Calculated properties

silicon-I, interstitial osmium atom, charge 0, spin 1, about Td symmetry, nucleus: Os with 10 Si at 2.45 to 2.72 Å, part of the defect and with the most spin
functional: r2SCAN on HSE06 geometries
remark: transition-metal guests' couplings missed their lab check; the orbital term is left out, and may be large; the isotropic part lacks core polarization; in a test radical the isotropic part was over 25% off the all-electron value
axial ¹⁸⁹Os hyperfine coupling b (A∥ = a + 2b): 0.00 MHz